We ran r2SCAN on CrAg₇ in I4/mmm (remark: not the ground state) and found that its maximum local spin moment is 4.075 μ_B.

When Tl₂FeSe₂ in Ibam (with the lattice vectors of K₂FeSe₂) is calculated with HLE16, the maximum local spin moment is 3.352 μ_B.